Computed values

compound & symmetry & case & method & result \\
\hline
(001) DyAgTe₂ surface & P-42₁m, #113 & 4.7 Å thick film & DFT (PBEsol) & spin polarisation near the Fermi level -88.39 %; largest spin moment on one atom 4.793 μB \\
Hf₃ZrPt₄Ga₂Bi₂ & C2, #5 & - & DFT (r2SCAN) & hole mass (harmonic mean over directions) 0.365 m_e; energy of mixing from Zr2Pt2GaBi and Hf2Pt2GaBi in the I-42d structure -0.304 meV/atom \\
ordered ZnSe₀.₅Te₀.₅ & I-42d, #122 & - & hybrid DFT (HSE06) & lattice constant a 5.924 Å; lattice constant c 11.83 Å; density 5.395 g/cm³; mean distance to the nearest neighbour 2.526 Å; shortest distance between two atoms 2.486 Å \\
(001) SrZn surface & Pnma, #62 & 12.4 Å thick film & PET-MAD-S 1.6 (machine-learned potential) & surface energy 0.55 J/m2 \\